Simulation summary

Compound & Symmetry & Case & Theory & Remark & Electron affinity [eV] & expt. \\
\hline
SnSi$_4$C$_2$Ge$_3$ (010) & Cm & film thickness 3.6 Å & DFT (r2SCAN) & - & 4.01 & - \\
aluminum gallium arsenide (AlGaAs$_2$) & Cm & (010) surface, film thickness 17.9 Å & DFT-LDA & - & 4.12 & - \\
Ga$_5$P$_2$As$_3$ (100) & Imm2 & film thickness 7.9 Å & DFT (r2SCAN) & - & 3.95 & - \\
MoSeTe & P$\bar{3}$m1 & sheet, 2 ML & HSE06@PBE & - & 4.06 & - \\
HfSiO4 & P21/c & (001) surface, 10.0 Å film & rSCAN & - & 2.38 & - \\
chalcopyrite CuGaSe2 & I-42d & (110) surface, 4.0 Å film & r2SCAN+D3(BJ) & - & 3.61 & CuGaSe2 (I-42d): electron affinity 4 eV \\
In2SeS & - & neutral S-on-Se antisite in a sheet, 36-atom cell & DFT-LDA & doubtful & 4.67 & - \\
InGaS2Te & Imm2 & (010) surface, 7.5 Å film & DFT (PBEsol) & - & 3.20 & - \\
WSSe & P$\bar{3}$m1 & sheet, 2 ML & HSE06@PBE & - & 3.96 & - \\
GeSi$_2$N$_4$ (010) & P2$_1$/m & film thickness 5.9 Å & WC & - & 4.42 & - \\
Si2AsP & - & sheet & DFT-LDA & doubtful & 4.01 & - \\
zirconium titanate (010) & P2$_1$/m & film thickness 3.8 Å & DFT (r2SCAN) & - & 3.38 & - \\
chalcopyrite copper indium diselenide (110) & - & film thickness 4.1 Å & DFT (PBEsol) & - & 4.02 & CuInSe2 (I-42d): electron affinity 4.58 eV \\
germanium (001) & - & 15.6 Å thick hydrogen-passivated film & DFT (PBEsol) & - & 3.79 & - \\
MgPbSSe (11$\bar{2}$0) & R3m & film thickness 8.1 Å & DFT (PBE) & - & 3.25 & - \\
HfZrN2Cl2 & C2/m & sheet, 1 layer & PBE+D3(BJ) & - & 4.54 & - \\
cesium hexabromoplatinate & - & (110) film, slab thickness of about 8 Å, indexed in the ordered cell, Br atoms nearest the surface replaced with I & DFT (PBE) & - & 4.71 & - \\
CuPt-ordered InAlP2 & R3m & (11-20) surface, 8.1 Å film & DFT (r2SCAN) & - & 3.99 & - \\
Al3P2As & Imm2 & (100) surface, 7.8 Å film & hybrid DFT (HSE06) & - & 4.12 & - \\
Ga$_2$AsSb (11$\bar{2}$0) & R3m & film thickness 6.3 Å & DFT (r2SCAN) & - & 4.71 & - \\
CsRbH2 & R-3m & (11-20) surface, 6.6 Å film & PBE+D3(BJ) & - & 0.73 & - \\
baddeleyite titanium dioxide (001) & - & film thickness 4.9 Å & LDA+U & doubtful: the cells may differ in a second way, such as a distortion that only some of them made, so their differences needn't come from the stated change & 4.58 & TiO2 (phase not stated): electron affinity 4.2 eV (approximate, solar cell photoanode) \\
gallium aluminum antimonide (GaAlSb$_2$) & R3m & (11$\bar{2}$0) surface, film thickness 4.3 Å & DFT (PBEsol) & - & 3.84 & - \\
scandium indium aluminum nitride (Sc$_3$InAlN$_5$) & Cm & (010) surface, film thickness 4.5 Å & DFT (r2SCAN) & - & 1.93 & - \\
θ-Al2O3 & C2/m & (100) surface, 5.8 Å film & DFT (PBE) & - & 2.78 & Al2O3 (amorphous): electron affinity 3 eV \\
SnGeSi (11$\bar{2}$0) & P3m1 & 8.3 Å thick hydrogen-passivated film & r2SCAN+rVV10 & - & 3.36 & - \\
orpiment (arsenic(III) sulfide) & P2$_1$/c & sheet, 2 ML & DFT-LDA & - & 4.11 & - \\
B1 cadmium oxide (001) & - & film thickness 9.4 Å & r2SCAN+D3(BJ) & - & 4.71 & - \\
scandium indium nitride (Sc$_5$InN$_6$) & C2/m & (100) surface, film thickness 14.3 Å & DFT (PBE) & - & 3.29 & - \\
zinc-blende GaAs & F-43m & (110) surface, 6.0 Å film & HSE03 & - & 4.68 & electron affinity 4.05 eV (single crystal, (110) face, cleaved surface) \\
In$_2$TeS (100) & Pmn2$_1$ & film thickness 4.3 Å & HSEsol & - & 4.29 & - \\
FeTeSe (100) & Pmn2$_1$ & film thickness 9.4 Å & MS2 & doubtful & 4.86 & - \\